Calculated properties

reaction of H₂O₂ with In(OH)F(H₂O)–OIn(OH)₂(H₂O) (model compound for In₂O₃) in water that cleaves the In–O linkage but not the reagent's O–O bond, microsolvated by 3 extra waters, 1 mol/L etchant, metal binds the entering ligand first
functional: PBE0-D3(BJ)/SMD//B3LYP-D4
remark: this method missed its lab check; includes the metal's uptake of water; the metal may hold too few waters; forms with a further bridge, which can be much lower, were left out
Gibbs energy of the reactant complex relative to the separated reactants (25 °C): -49.6 kJ/mol
Gibbs energy of the first transition state relative to the separated reactants (In-O forms, 25 °C): -30.3 kJ/mol
Gibbs energy of the intermediate relative to the separated reactants (with the bond whole and a new group other than water on the metal, 25 °C): -49.3 kJ/mol
Gibbs energy of the second transition state relative to the separated reactants (In-O breaks, 25 °C): -13.6 kJ/mol
Gibbs energy of the product complex relative to the separated reactants (25 °C): -22.5 kJ/mol

niobium disilicide (space group P6₂22), P diffusing interstitially, path involves Si kick-out, forming P_Si
functional: PBEsol on rescaled r²SCAN geometries
remark: not checked against measurements
migration barrier for diffusion along [001] (without zero-point energy): 0.66 eV
migration barrier for diffusion along [001] (with zero-point energy from r2SCAN): 0.64 eV

gas-phase proton-transfer reaction SiHCl₂OCH₃ + CH₃OH → SiCl₂(OCH₃)₂ + H₂
functional: transition-state theory with Eckart tunneling on CCSD(T)//ωB97X-D3(BJ)
remark: the same calculation in ωB97M-V missed its lab check on rates
log10 of the rate constant in cm³ molecule⁻¹ s⁻¹ (100 °C, high-pressure limit): -31.7
log10 of the rate constant in cm³ molecule⁻¹ s⁻¹ (200 °C, high-pressure limit): -28.2
log10 of the rate constant in cm³ molecule⁻¹ s⁻¹ (300 °C, high-pressure limit): -25.9
log10 of the rate constant in cm³ molecule⁻¹ s⁻¹ (400 °C, high-pressure limit): -24.2

the reaction AlCl3* → AlCl2* + Cl* on Al/Sc-terminated Al3Sc(111) precovered with 10.3 Sc per nm², 1.16 nm² cell
functional: harmonic transition-state theory on r²SCAN+rVV10//rev-vdW-DF2
remark: the same calculation in rev-vdW-DF2 missed its lab check on clean surfaces' barriers; may include the slab's own magnetism; the program warned about an electronic state; an adsorbed state may be short-lived; it may split as it lands; the surface itself rearranges; may be too fast, as any rise to the separated fragments isn't counted
log10 of the forward rate constant in s⁻¹ (200 °C): 10.6
log10 of the forward rate constant in s⁻¹ (300 °C): 11.0
log10 of the forward rate constant in s⁻¹ (400 °C): 11.3